Computed values

formula	case	theory	remark	ΔE_TS (vs. separated reactants) [eV]	activation barrier from the adsorbed state [eV]
OH-terminated amorphous SiO₂ (4.1 OH nm⁻²)	reaction [CHO2]* + MoCl5 → Cl* + [CHO2]MoCl4 at a full inhibitor layer of HCOOH (bound by HCOOH + OH* → CHO2* + H2O; 4.1 per nm²), less one molecule per cell,, 1.45 nm² of surface per supercell	r2SCAN+rVV10	not checked against measurements; a higher saddle may lie on the way; an unconfirmed saddle; one patch of a glass that a learned potential made; the slab has a lower form	0.19	1.17